Calculated properties

Calculations on AgAu4PdSn2 [Pmm2] with DFT-r2SCAN yield a formation energy per atom of -0.07 eV per atom.
With DFT-r2SCAN, we obtain for Y4PdAu2Zn [R-3m] (lattice fixed to that of Y4PdCu2Zn) a bulk modulus of 109 GPa.